DFT results

[BEEF-vdW on rev-vdW-DF2 geometries] bare SnO2(110) in the rutile structure, ordered monolayer of the phosphonic acid C11H25O4P (R-PO(OH)2 → RPO3H* + H*, R = 11-hydroxyundecyl, H* on a surface anion) (remark: not checked against measurements; sensitive to the slab's thickness; a small difference, which magnifies errors; at one density or more, not every molecule is bonded to the surface; at one density or more, a proton has passed between the heads, so the equation gives their average form): reaction energy per added molecule (on going from 3.11 to 4.66 per nm², negative if favourable) = -1.6 eV
[optB88-vdW on rev-vdW-DF2 geometries] bare GeO2(110) in the rutile structure, ordered monolayer of the sulfonic acid C8H18O3S (R-SO3H → RSO3* + H*, R = octyl, H* on a surface anion) (remark: not checked against measurements; sensitive to the slab's thickness; a small difference, which magnifies errors; at one density or more, not every molecule is bonded to the surface): reaction energy per added molecule (on going from 3.74 to 4.20 per nm², negative if favourable) = -1.5 eV
[BEEF-vdW on rev-vdW-DF2 geometries] clean NiAl(110) surface, ordered monolayer of the thiol C4H10S (R-SH → RS* + ½ H2, R = butyl) (remark: not checked against measurements; a small difference, which magnifies errors): reaction energy per added molecule (on going from 3.46 to 4.33 per nm², negative if favourable) = -1.0 eV
[BEEF-vdW on rev-vdW-DF2 geometries] clean Ag(111), ordered monolayer of the alcohol C4H10O (R-OH → RO* + ½ H2, R = butyl) (remark: not checked against measurements; a small difference, which magnifies errors): reaction energy per added molecule (on going from 3.97 to 4.63 per nm², negative if favourable) = 0.0 eV, reaction energy per added molecule (on going from 4.63 to 5.56 per nm², negative if favourable) = 1.2 eV